Simulation summary

- CaAu8Sn2 (Immm): r2SCAN number of 5d electrons per gold atom in filled states 9.7, normalized first moment of the occupied Au 5d projected density of states about E_F -4.48 eV, number of 5s electrons per tin atom in filled states 1.8, normalized first moment of the occupied Sn 5s projected density of states about E_F -6.88 eV, number of 5p electrons per tin atom in filled states 2.6, normalized first moment of the occupied Sn 5p projected density of states about E_F -3.62 eV
- V2Pd8Ge (Immm): r2SCAN number of 3d electrons per vanadium atom in filled states 3.7, normalized first moment of the occupied V 3d projected density of states about E_F -1.99 eV, number of 4d electrons per palladium atom in filled states 9.3, normalized first moment of the occupied Pd 4d projected density of states about E_F -3.27 eV, number of 4s electrons per germanium atom in filled states 1.4, normalized first moment of the occupied Ge 4s projected density of states about E_F -9.72 eV